Simulation summary

Calculations on Sb2ScBiSe3Te3 in Pm with DFT (LDA) (remark: doubtful: it includes the strain energy of another functional's geometry) yield an energy of mixing ΔE_mix (reference states: Sb2Sc2Se3Te3 and Sb2Bi2Se3Te3, both in space group R3m) of 5.293 meV atom⁻¹.